Simulation summary

SiO(OH)⁺ + Cl + 2e⁻ channel in electron ionization of gaseous SiOCl(OH) / CCSD(T)//ωB97X-D3(BJ) (remark: not checked against measurements) / thermochemical threshold energy at 0 K: 13.58 eV
TaBr* → Ta* + Br* on Si-terminated TaSi2(10-12) / r2SCAN+rVV10//rev-vdW-DF2 (remark: this method puts whole depositions too far uphill) / reaction energy (each species adsorbed separately): 1.25 eV
gas-phase oxidative addition Ru(chd)(CO)2 + HCl → RuH(chd)Cl(CO)2, chd: 1,3-cyclohexadiene / transition-state theory with Eckart tunneling on r2SCAN-D4//ωB97X-D3(BJ) (remark: the same calculation in ωB97M-V missed its lab check on rates; part of the path wasn't followed, so the barrier may be higher; a lower saddle may exist; overstated, as the saddle lies below the reactants; may be far slower at low pressure) / log10 of the rate constant in cm³ molecule⁻¹ s⁻¹ (100 °C, high-pressure limit): -10.1 / log10 of the rate constant in cm³ molecule⁻¹ s⁻¹ (200 °C, high-pressure limit): -10.8 / log10 of the rate constant in cm³ molecule⁻¹ s⁻¹ (300 °C, high-pressure limit): -11.2 / log10 of the rate constant in cm³ molecule⁻¹ s⁻¹ (400 °C, high-pressure limit): -11.5
CuCp adsorbed on Al-terminated θ-CuAl2(001) / rev-vdW-DF2 (remark: this method missed its lab check) / formation energy (against Cu(s), CH4(g) and H2(g)): 5.32 eV
a-SiN:H ([H] = 20 at.%, cell composition Si44N62H26), one He atom, lowest-energy interstitial site of one cell, centre 2.25 Å from the nearest pristine host atom, shortest contact with the host He···H 2.29 Å, static configuration / r2SCAN+rVV10 (remark: the glass is a bond-switching model) / harmonic wavenumber of the guest with the glass held still (highest mode): 230 cm-1 / harmonic wavenumber of the guest with the glass held still (2nd highest mode): 140 cm-1 / harmonic wavenumber of the guest with the glass held still (3rd highest mode): 80 cm-1
gaseous GaH3(NH2Me) / PBE0-D3(BJ) / dipole moment: 4.94 D / HOMO energy: -7.47 eV / calculated HOMO-LUMO gap: 6.79 eV / zero-point energy: 231.0 kJ/mol / standard entropy at 298 K: 322 J/(mol K) / harmonic wavenumber of the strongest infrared band: 1910 cm-1
H3PO4 attack on a Si(OH)3-OGe(OH)3 cluster representing oxidized SiGe with Si–O bond rupture in aqueous medium, extra explicit waters: 3, etchant: 1 M, mechanism: associative / ωB97M-V/SMD//B3LYP-D4 (remark: this method missed its lab check) / Gibbs energy barrier at 25 °C (largest rise from the reactants or any minimum reached first): 61.6 kJ/mol / log10 of the Eyring rate per bond in s⁻¹ (25 °C, 1 mol/L of etchant): 2.0 / log10 of the second-order Eyring rate constant per bond in L mol⁻¹ s⁻¹ (25 °C, dilute limit): 2.0
amorphous HfO2 with 6.7 OH/nm², reaction HfCl4 → HfCl3* + Cl* at a full inhibitor layer of trimethoxy(phenyl)silane (bound by SiPh(OMe)3 + H* → SiC8H11O2* + CH4O; 2.5 per nm²), 1.19 nm² surface unit cell, gas-phase pressure of 10 Pa / transition-state theory on r2SCAN+rVV10 (remark: not checked against measurements; an unconfirmed saddle; one patch of a glass that a learned potential made; the product can fall back, so it assumes a further step that takes 1 s; with estimated vibrations) / log10 of the net rate per site in s⁻¹, ignoring competing reactions (150 °C): -20.4 / log10 of the net rate per site in s⁻¹, ignoring competing reactions (250 °C): -19.1 / log10 of the net rate per site in s⁻¹, ignoring competing reactions (350 °C): -18.2
gaseous IrF2(OH), name: difluoro(hydroxo)iridium / binary-encounter-Bethe (BEB) theory on Hartree-Fock orbitals with an ωB97M-V threshold (remark: not checked against measurements; Hartree-Fock's electronic state may differ from DFT's) / total electron-impact ionization cross section at 12 eV: 0.0635 Å² / total electron-impact ionization cross section at 15 eV: 0.391 Å² / total electron-impact ionization cross section at 20 eV: 1.54 Å² / total electron-impact ionization cross section at 30 eV: 4.12 Å² / total electron-impact ionization cross section at 50 eV: 6.71 Å² / total electron-impact ionization cross section at 70 eV: 7.71 Å²
isolated neutral F–I diatomic system, spin-polarized (unrestricted), lowest state found / scalar-relativistic r2SCAN / expectation value of S² (1.8 Å apart): 0.00
reaction Ni(dmap)* → Ni(CH3N(CH3)CH2C(CH3)O)* + H* on Si-terminated NiSi2(111), dmap: 1-dimethylamino-2-propoxide / rev-vdW-DF2 (remark: the barrier may be too low, as DFT didn't follow the whole path) / C-H distance in the transition state (breaking bond): 1.97 Å / magnitude of the transition state's imaginary frequency (rigid slab): 358 cm-1 / net Bader charge on the adsorbate in the transition state: -1.02 e / zero-point correction to the forward barrier: -0.21 eV
gas-phase electron-impact dissociative ionization CrCl2 + e⁻ → Cl⁺ + CrCl + 2e⁻ / CCSD(T)//ωB97X-D3(BJ) (remark: not checked against measurements) / thermochemical threshold energy at 0 K: 16.83 eV
intermediate in the aqueous cleavage of the Si-O bond of Si(OSiH3)2(OH)-OSiH3 (a cluster model of SiO2) by water (helped by HF), 3 further explicit waters, etchant at 1 mol/L, associative path; at this point: adduct / ωB97M-V/SMD//B3LYP-D4 / Si-O Wiberg bond order (bond to the leaving group): 0.68 / intrinsic atomic orbital charge on the central Si: 1.88 e / intrinsic atomic orbital charge on the leaving O: -1.01 e
substitutional C at the Rh site 4.3 Å below the Al/Rh-terminated RhAl(110) surface, C moves off-site on relaxation / BEEF-vdW on rescaled rev-vdW-DF2 geometries (remark: the same calculation in rev-vdW-DF2 missed its lab check on pure metals) / substitution energy (C taken from gaseous CH4 minus 2 H2, Rh returned to solid Rh): 6.67 eV
silicon (100)-(2×1) whose dimers each hold one OH and one hydrogen, with all OH on the same side of the row, etch step (*Si)2(*SiH)Si(OH) + HF(g) → (*Si)2(*SiH)SiF + H2O(g) (HF replacing OH), 1.18 nm² surface cell / RPBE//r2SCAN+rVV10 (remark: not checked against measurements) / adsorption energy before reaction (negative if bound): -0.44 eV / reaction energy (from the separated reactants to the separated products): -0.39 eV / reaction energy (from the separated reactants to the adsorbed products, before desorption): -0.41 eV / desorption energy of the gaseous product: 0.02 eV
isolated neutral Cl–Xe diatomic system, state: lowest found, energy reference: free atoms / scalar-relativistic PBE0 (remark: not checked against measurements) / interaction energy (0.25 Å apart): 9503.4 eV / interaction energy (0.3 Å apart): 6305.5 eV / interaction energy (0.35 Å apart): 4254.7 eV / interaction energy (0.4 Å apart): 2988.7 eV / interaction energy (0.45 Å apart): 2177.2 eV / interaction energy (0.5 Å apart): 1637.1 eV
amorphous SiO2 with 4.1 OH/nm², reaction CCTBA → Co2(CO)5(C6H10)* + CO (CCTBA = dicobalt hexacarbonyl tert-butylacetylene), 1.45 nm² surface unit cell, gas-phase pressure of 10 Pa / transition-state theory on r2SCAN+rVV10 (remark: this method missed its lab check on sticking probabilities; a lower path may exist; one patch of a glass that a learned potential made; the saddle may be that of another motion; the slab has a lower form) / Arrhenius activation energy of the reaction from the adsorbed state (250 °C): 1.87 eV / log10 of the prefactor of the reaction from the adsorbed state in s⁻¹ (250 °C): 15.2 / log10 of the rate constant of the reaction from the adsorbed state in s⁻¹ (250 °C): -2.9 / log10 of the reverse rate constant in s⁻¹ (250 °C): 8.4 / log10 of the reaction probability per collision (250 °C): -12.8
β-Si3N4(0001) slab terminated by 6.0 NH2 and 6.0 NH per square nanometer of surface, N atom (in C3H12HfN3; bonded to 2 H and Hf; one of 2 alike) of the adsorbed product of the step N-Hf(NH2)(NEtMe)2* + NH3 → N-Hf(NH2)2(NEtMe)* + HNEtMe (earlier: Hf(NEtMe)4 binds at N-H and loses NEtMe as HNEtMe, then NH3 replaces the grafted group's NEtMe with NH2, releasing HNEtMe), 0.67 nm⁻² coverage / r2SCAN ΔSCF on r2SCAN+rVV10 geometries (remark: not checked against measurements; the product may have lower forms) / core-level N 1s binding-energy shift (relative to N bonded to 3 H in gaseous NH3): -4.19 eV / initial-state part of the N 1s shift (relative to N bonded to 3 H in gaseous NH3): -1.67 eV / final-state (screening) part of the N 1s shift (relative to N bonded to 3 H in gaseous NH3): -2.52 eV
W (110), bare, reaction Hf(NEtMe)4 → C12H31HfN4* + H* (by C-H scission; Hf(NEtMe)4 = tetrakis(ethylmethylamido)hafnium) at a full inhibitor layer of 3-hexyne (bound by hexyne → C6H9* + ½ H2; 3.4 per nm²), less one molecule per cell,, 1.48 nm² supercell / optB88-vdW//r2SCAN+rVV10 (remark: not checked against measurements) / transition-state energy (relative to the separated reactants): -0.30 eV / activation barrier (from the adsorbed state): 0.93 eV / shift of the transition-state energy by the inhibitor (inhibited less uninhibited surface, each at its best site): 2.42 eV / reaction energy (from the separated reactants to the adsorbed products): -1.52 eV
gas-phase dissociative electron attachment e⁻ + HfCpCl → HfCp⁻ + Cl / PBE0-D3(BJ)//ωB97X-D3(BJ) (remark: not checked against measurements; a ground state's spin is unsure) / thermochemical threshold energy at 0 K: 4.98 eV
free-standing wz-GaN(0001) (bulk space group P6_3mc, thickness of 4 cation layers), 2×2 cell, with 1 × (N³⁻ added on the positive face and N³⁻ taken off on the negative face) per 35 Å² cell / PBEsol on r2SCAN+rVV10 geometries (remark: not checked against measurements; unsure, as the film's gap is nearly or fully closed in r2SCAN+rVV10) / surface energy (mean of both faces): 2.6 J/m2 / energy relative to the bulk wurtzite (P63mc) phase: 721.6 meV per cation / vacuum level at the polarization's positive face minus that at its negative face: -0.73 eV
cubic Ir (Fm-3m), Te_Ir / r2SCAN + defect scattering theory (remark: spin-orbit coupling would change it) / residual resistivity in the dilute limit: 4.76 μΩ cm per at.%
isolated neutral Ta–Au diatomic system, state: lowest found, energy reference: free atoms / scalar-relativistic ωB97M-V (remark: not checked against measurements) / interaction energy (1 Å apart): 305.3 eV
cyclo[CH(O)CHCHCHCHCH](ads) on Ru(10-11) / r2SCAN+rVV10//rev-vdW-DF2 (remark: the same calculation in rev-vdW-DF2 missed its lab check) / formation energy (against H2O(g), CH4(g) and H2(g)): 4.65 eV